Calculated properties

Formula; Symmetry; Method; Result
CdZn3S2Te2; R3m; Stillinger-Weber (force field); "shear modulus (Hill average) 30.90 GPa; Young's modulus (Hill average) 82.80 GPa; elastic constant C11 147.9 GPa; elastic constant C12 73.69 GPa; elastic constant C13 56.63 GPa; elastic constant C33 115.4 GPa"
Bi1 F6 Hg1 K1; P-6, No. 174; r2SCAN; "shear modulus (Hill average) 24.26 GPa; Young's modulus (Hill average) 65.98 GPa; Poisson's ratio (Hill average) 0.360; longitudinal speed of sound in a polycrystal 3.878 km/s; transverse speed of sound in a polycrystal 1.815 km/s"